{"compound": "corundum-type In2S3", "system": "germanium substituting for sulfur, 1 in every 18 substituted", "method": "HISS", "remark": "doubtful", "calculated energy of the lowest unoccupied state relative to the highest occupied state [eV]": 0.372}
{"compound": "Ba2Ga3Si", "space_group": "#187", "system": "aluminum substituting for silicon, 1 in every 4 substituted", "method": "r²SCAN+SOC", "electronic DOS in a window of about ±0.4 eV centered on the Fermi energy [states/eV per atom]": 0.486}
{"compound": "ZrFe4SiGe", "space_group": "#65", "method": "r2SCAN", "remark": "doubtful", "frequency of the highest optical mode at Γ in the computed cell [cm^-1]": 420.0, "energy relative to the composition-weighted average of ZrFe4Si2 and ZrFe4Ge2 in their P42/mnm forms [meV/atom]": 2.690}
{"compound": "1T-PdTe2", "system": "indium substituting for palladium, 1 in every 9 substituted", "method": "HSE06", "remark": "doubtful: it includes the strain energy of another functional's geometry", "substitutional energy [eV]": 1.2}